{"formula": "ZrSe₂S(001) surface", "sg": "P2₁/m, No. 11", "xc": "the study of adsorption in HSE06 (starting from r²SCAN+rVV10's structures)", "adsorption energy of H by HSE06 [eV]": 0.82}